First-principles data

[revM06] monoclinic Al3 Ga1 N2 P2 in Pm, monoclinic, +3% [001] uniaxial strain: theoretical minimum vertical band gap = 3.002 eV